First-principles data

| compound | symmetry | system | functional | remark | substitution energy [eV] |
|---|---|---|---|---|---|
| C15 TaV₂ | - | Cd on the vanadium site (Cd_V), site fraction 1/16 | r2SCAN | - | 1.09 |
| AlCuPt₂ | P4/mmm | Ag on the Al site (AgAl), site fraction 1/8 | PBEsol | - | 2.62 |
| HgPPd₅ | P4/mmm | Zn on the Hg site (ZnHg), site fraction 1/4 | PET-MAD-S 1.6 (machine-learned potential) | - | -0.59 |
| monoclinic zinc diphosphide | - | Cu on the Zn site (CuZn) (site 1 of 2), site fraction 1/8 | PBEsol | doubtful | 0.26 |
| BeTe₄Zn₃ | P-4m2 | P on the Te site (PTe) (next to 2 Be and 2 Zn), site fraction 1/16 | PBEsol | - | 0.99 |
| stannite Cu₂HgSnTe₄ | - | Si on the Cu site (SiCu), site fraction 1/8 | optPBE-vdW | doubtful: it includes the strain energy of another functional's geometry | 1.77 |
| Sb₂SiZn | I-42d | Se on the Sb site (SeSb), site fraction 1/32 | PET-MAD-S 1.6 (machine-learned potential) | - | -0.07 |
| Sn₂Sr | P-3m1 | As on the Sn site (AsSn), site fraction 1/18 | PBEsol | - | 0.24 |
| GeSi₂Sn | R-3m | B on the Si site (BSi) (next to 3 Ge and 1 Sn), site fraction 1/16 | optB88-vdW | doubtful: it includes the strain energy of another functional's geometry | 1.10 |
| IrTa | I4₁/amd | Nb on the Ta site (NbTa), site fraction 1/18 | mBEEF | doubtful: it includes the strain energy of another functional's geometry | 0.08 |
| Ge₃SnTe₄ | Pm | Cu on the Ge site (CuGe) (site 2 of 3), site fraction 1/12 | PET-OMat-S (machine-learned potential) | doubtful: it includes the strain energy of another functional's geometry | 0.28 |
| Al₄TaTi | Cmcm | Ag on the Ti site (AgTi), site fraction 1/6 | HSE06 | - | 1.94 |